Computed values

α-As₂Te₃ (C2/m, #12) (+2% equibiaxial strain in (001), other strain components zero) was studied in r2SCAN+D3(BJ), where its energy relative to the unstrained cell equals 4.950 meV/atom and its mean in-plane stress, positive in tension equals 1.303 GPa. Cs2SrCdCl6 (Fm-3m) (+0.8% biaxial strain in the (110) plane) was studied in PBEsol+D3, where its energy relative to the unstrained cell equals 0.659 meV/atom and its mean in-plane stress, positive in tension equals 0.419 GPa.